Computed values

Calculations on BaTi2O5 in C2/m with r2SCAN meta-GGA yield a Bader partial charge averaged over Ba sites of 1.63 e, a Bader partial charge averaged over Ti sites of 2.30 e and a Bader partial charge averaged over O sites of -1.24 e.

Calculations on C5H6N2 in P212121 with r²SCAN+rVV10 yield a Bader partial charge averaged over C sites of 0.29 e, a Bader partial charge averaged over H sites of 0.20 e and a Bader partial charge averaged over N sites of -1.32 e.

With r2SCAN meta-GGA, we obtain for Nd4GeO8 in Pnma a Bader partial charge averaged over Nd sites of 2.19 e, a Bader partial charge averaged over Ge sites of 2.38 e and a Bader partial charge averaged over O sites of -1.39 e.

With r²SCAN+rVV10, we obtain for K2InCl3 in Pmmn a Bader partial charge averaged over K sites of 0.85 e, a Bader partial charge averaged over In sites of 0.74 e and a Bader partial charge averaged over Cl sites of -0.81 e.

With r2SCAN meta-GGA, we obtain for PtCu5Al6 in Immm a Bader partial charge averaged over Pt sites of -3.27 e, a Bader partial charge averaged over Cu sites of -1.36 e and a Bader partial charge averaged over Al sites of 1.68 e.

With r2SCAN meta-GGA, we obtain for Pd5Ag2 in R-3m a Bader partial charge averaged over Pd sites of -0.06 e and a Bader partial charge averaged over Ag sites of 0.14 e.

Calculations on C14 YOs2 in P63/mmc with r2SCAN meta-GGA yield a Bader partial charge averaged over Y sites of 1.68 e and a Bader partial charge averaged over Os sites of -0.84 e.

Calculations on Cs2NaPO4 in P21/m with r2SCAN meta-GGA yield a Bader partial charge averaged over Cs sites of 0.86 e, a Bader partial charge averaged over Na sites of 0.89 e, a Bader partial charge averaged over P sites of 3.83 e and a Bader partial charge averaged over O sites of -1.61 e.

Calculations on Na3TiP3O9N in P1 with r²SCAN+U yield a Bader partial charge averaged over Na sites of 0.91 e, a Bader partial charge averaged over Ti sites of 2.15 e, a Bader partial charge averaged over P sites of 3.80 e, a Bader partial charge averaged over O sites of -1.56 e and a Bader partial charge averaged over N sites of -2.22 e.

With r²SCAN+rVV10, we obtain for Ba2TiTe4 in P21/m a Bader partial charge averaged over Ba sites of 1.44 e, a Bader partial charge averaged over Ti sites of 1.46 e and a Bader partial charge averaged over Te sites of -1.08 e.

Calculations on AlB2-type UB2 with r2SCAN meta-GGA yield a Bader partial charge averaged over U sites of 1.18 e and a Bader partial charge averaged over B sites of -0.59 e.

Calculations on RbNaCaCl4 in Imma with r²SCAN+rVV10 yield a Bader partial charge averaged over Rb sites of 0.87 e, a Bader partial charge averaged over Na sites of 0.89 e, a Bader partial charge averaged over Ca sites of 1.60 e and a Bader partial charge averaged over Cl sites of -0.84 e.

With r2SCAN meta-GGA, we obtain for Mg5Ni6Si in Immm a Bader partial charge averaged over Mg sites of 1.56 e, a Bader partial charge averaged over Ni sites of -1.32 e and a Bader partial charge averaged over Si sites of 0.11 e.

With r²SCAN+rVV10, we obtain for Rb6AuBr3Cl2 in C2/m a Bader partial charge averaged over Rb sites of 0.83 e, a Bader partial charge averaged over Au sites of -0.78 e, a Bader partial charge averaged over Br sites of -0.83 e and a Bader partial charge averaged over Cl sites of -0.86 e.

With r²SCAN+rVV10, we obtain for C5H18Cl3N5O3RuS in P21 a Bader partial charge averaged over Cl sites of -0.58 e.

With r2SCAN meta-GGA, we obtain for La4CoCu3 in Pmm2 a Bader partial charge averaged over La sites of 1.10 e, a Bader partial charge averaged over Co sites of -1.15 e and a Bader partial charge averaged over Cu sites of -1.09 e.

With r2SCAN meta-GGA, we obtain for La2FePt3Ge4 in P-4m2 a Bader partial charge averaged over La sites of 1.64 e, a Bader partial charge averaged over Fe sites of 0.29 e, a Bader partial charge averaged over Pt sites of -1.25 e and a Bader partial charge averaged over Ge sites of 0.05 e.

Calculations on Zr3Tc2Al in P4/mmm with r2SCAN meta-GGA yield a Bader partial charge averaged over Zr sites of 1.27 e, a Bader partial charge averaged over Tc sites of -1.51 e and a Bader partial charge averaged over Al sites of -0.81 e.

With r2SCAN meta-GGA, we obtain for BaPtZn2 in Cmcm a Bader partial charge averaged over Ba sites of 1.21 e, a Bader partial charge averaged over Pt sites of -1.32 e and a Bader partial charge averaged over Zn sites of 0.06 e.

With r²SCAN+rVV10, we obtain for Cs5TaO4Cl2 in Amm2 a Bader partial charge averaged over Cs sites of 0.85 e, a Bader partial charge averaged over Ta sites of 2.73 e, a Bader partial charge averaged over O sites of -1.32 e and a Bader partial charge averaged over Cl sites of -0.84 e.

With r²SCAN+U, we obtain for Na2Pu2O7 in P21/m a Bader partial charge averaged over Na sites of 0.91 e, a Bader partial charge averaged over Pu sites of 2.66 e and a Bader partial charge averaged over O sites of -1.02 e.

With r2SCAN meta-GGA, we obtain for Ag8Ga3 in C2/m a Bader partial charge averaged over Ag sites of -0.10 e and a Bader partial charge averaged over Ga sites of 0.27 e.

Calculations on Ba3SrB24 in P4/mmm with r2SCAN meta-GGA yield a Bader partial charge averaged over Ba sites of 1.43 e, a Bader partial charge averaged over Sr sites of 1.55 e and a Bader partial charge averaged over B sites of -0.24 e.

Calculations on Ba2Ca3Al5Sn in P-6m2 with r2SCAN meta-GGA yield a Bader partial charge averaged over Ba sites of 1.07 e, a Bader partial charge averaged over Ca sites of 1.30 e, a Bader partial charge averaged over Al sites of -0.76 e and a Bader partial charge averaged over Sn sites of -2.24 e.